DFT results

A neutral vacancy on the P sublattice in HgK4P2 (R-3m) (28-atom supercell, referenced to the pure elements) was studied in GGA-PBE, where its formation energy equals 2.01 eV.